First-principles data

1. (010) Er₅As₄Se surface (Immm): RPBE RPBE adsorption energy of N 0.78 eV
2. wurtzite BeO (P6₃mc): r2SCAN+rVV10 E_form -3.02 eV atom⁻¹; vs experiment: formation enthalpy -609.6 kJ/mol, or -3.159 eV/atom (wurtzite, 298 K)
3. ScIrO₄ (P2₁/c), F in an interstitial position (Fᵢ): DFT-r2SCAN binding energy (BE) of one additional F atom 0.50 eV, relaxation volume of one F interstitial 1.8 Å3, M_tot(host cell + one F atom) − M_tot(host cell) 1 Bohr magnetons
4. (102) MgGa₂SiAs₄ surface (I-42m): RPBE RPBE adsorption energy of H 0.03 eV
5. Sc₃Zr₅N₈ (R-3m), C in an interstitial position (Cᵢ): DFT-r2SCAN (remark: with one N atom pushed out of its site) binding energy (BE) of one additional C atom -4.22 eV, relaxation volume of one C interstitial 11.6 Å3
6. Ga₈Ge₃SbBr₃₂ (C2/m): rev-vdW-DF2 atomic volume 33.0 A^3/atom
7. TaCu (P4/nmm): DFT-r2SCAN atomic volume 15.0 A^3/atom
8. (100) Tl₂MgSnS₄ surface (I-42m): DFT-r2SCAN specific surface energy 0.22 J/m2
9. LaTh₄N₅ (I4/m): r2SCAN+rVV10 volumetric mass density 10.89 g/cm^3, energy above the lowest-energy combination of other phases 10 meV per atom, atomization energy per atom 7.14 eV atom⁻¹, N(EF) 0.41 per eV per atom
10. Ca3HfSi2O9 (P21/c), (101) surface: DFT-r2SCAN specific surface energy 1.18 J/m2
11. Li₃Zn₂SbO₆ (C2/m): r2SCAN+rVV10 net magnetic moment μ 0.00 μ_B/atom
12. leiteite (ZnAs₂O₄): r2SCAN+D4 volumetric mass density 4.66 g/cm^3, energy above the lowest-energy combination of other phases -14 meV per atom; vs experiment: density 4.62 g/cm³ (leiteite, single crystal)
13. ScPd (Pm-3m), (110) surface: r2SCAN+rVV10 specific surface energy 1.50 J/m2
14. Sc₃AlSi₂ (Cmcm): DFT-r2SCAN shear modulus 65 GPa, Young's modulus (Y) 158 GPa
15. Ca₅Au₂ (C2/c): DFT-r2SCAN shear modulus 12 GPa, Young's modulus (Y) 32 GPa
16. CdAl₄As₄S (R3m): r2SCAN+rVV10 E_form -0.66 eV atom⁻¹
17. (021) Lu₆N₅ surface (C2/m): DFT-r2SCAN work function Φ 3.09 eV
18. (110) ZnBeSi₂N₄ surface (I-4): band alignment (HSE06, as a correction to r2SCAN+rVV10) (remark: from the mean of two faces 0.9 eV apart) HSE06 minimum band offset relative to rutile TiO₂ -1.08 eV, hole barrier Φh from rutile TiO₂ at the HSE06 level -1.08 eV, ΔEc vs rutile TiO₂ (HSE06, most stable face) 2.50 eV
19. Cu₈In₇SbSe₈S₈ (C2): r2SCANh atomic volume 23.1 A^3/atom
20. NaYP2O7 (P21/m): DFT-r2SCAN net magnetic moment μ 0.00 μ_B/atom
21. Ba₅Rh₁₄B₁₀ (Fmmm): DFT-r2SCAN atomic volume 14.4 A^3/atom
22. InSiAs (Imm2), Br in an interstitial position (Brᵢ): the study of a defect (r2SCAN+rVV10, against HSE06's band edges) defect formation energy at mid-gap under the most favorable growth conditions 2.66 eV, interstitial formation energy at mid-gap (elemental reference) 1.49 eV
23. h-TbMnO₃, O self-interstitial (Oᵢ): DFT-r2SCAN (remark: 4f moments left out) binding energy (BE) of one additional O atom 0.53 eV, relaxation volume of one O interstitial 2.7 Å3, M_tot(host cell + one O atom) − M_tot(host cell) -2 Bohr magnetons
24. MgCdSi2P4 (I-4): DFT-r2SCAN shear modulus 40 GPa, Young's modulus (Y) 104 GPa